First-principles data

When interstitial Sc in diamond cubic Si in Fd-3m (charge +2, spin 1/2, about C3v symmetry, nucleus: Sc with 10 Si at 2.49 to 2.83 Å, part of the defect and with the most spin) is calculated with HSE06 hybrid DFT (remark: not checked against measurements), the quadrupole coupling eQVzz/h of ⁴⁵Sc is 8.18 MHz and the field-gradient asymmetry η is 0.00.